| formula | space group | functional | result | experimental value |
|---|---|---|---|---|
| Rb$_2$PaBr$_4$Cl$_2$ | C2/m | r2SCAN+rVV10 | electrons per atom (filled shells, Rb 4p) 6.0; band centre from the valence band top (filled shells, Rb 4p) -11.58 eV; electrons per atom (filled shells, Pa 6d) 2.3; electrons per atom (filled shells, Pa 5f) 1.8; band centre from the valence band top (filled shells, Pa 5f) -1.44 eV; electrons per atom (filled shells, Br 4p) 5.4 | - |
| Ag$_3$InF$_8$ | P1 | r²SCAN | mean Bader charge (Ag) 1.13 e; mean Bader charge (In) 2.17 e; mean Bader charge (F) -0.70 e | - |
| Tl$_2$PbNp$_3$O$_{12}$ | C2/m | r2SCAN+U | volume 17 Å³/atom | - |
| LiP5 | Pna21 | r²SCAN | mean Bader basin volume (Li) 4.1 Å³; mean Bader basin volume (P) 22.3 Å³ | - |
| BaNpO2(PO4)·H2O | P21/c | r2SCAN+U | electrons per atom (filled shells, Ba 5p) 5.9; band centre from the valence band top (filled shells, Ba 5p) -11.28 eV; electrons per atom (filled shells, Np 6d) 1.6; band centre from the valence band top (filled shells, Np 6d) -4.12 eV; electrons per atom (filled shells, Np 5f) 3.8; band centre from the valence band top (filled shells, Np 5f) -1.15 eV | - |
| Na3BiNp2Se6 | C2/m | r2SCAN+rVV10 | field gradient Vzz (Bi) -7.57 ×10²¹ V/m²; field gradient's asymmetry (Bi) 0.34; quadrupole coupling size (Bi) 77.3 MHz; highest NQR line (Bi) 12.8 MHz | - |
| La$_2$Pd$_4$Sb$_3$P | P$\bar{4}$m2 | r²SCAN | permittivity at 633 nm (ε1) 3.0; permittivity at 633 nm (ε2) 16 | - |
| CaRh$_2$GaSi | P4/nmm | r²SCAN | interband ε2 (3 eV) 10; interband ε2 (5 eV) 4.6 | - |
| Y$_3$Co$_2$Ge$_4$ | C2/m | r²SCAN | volume 20 Å³/atom | - |
| Tl$_3$MnCr$_3$Se$_8$ | R$\bar{3}$m | r²SCAN | mean Bader basin volume (Tl) 29.8 Å³; mean Bader basin volume (Mn) 10.9 Å³; mean Bader basin volume (Cr) 10.8 Å³; mean Bader basin volume (Se) 28.8 Å³ | - |
| Ca$_2$B$_2$O$_5$ | P$\bar{1}$ | r²SCAN | energy above hull 30 meV/atom; cohesive energy 6.45 eV/atom; density 2.77 g/cm³ | Ca2B2O5 (P21/c): density 2.85 g/cm³ |
| ScPdGa2 | Pnma | r²SCAN | formation energy -0.8 eV/atom | - |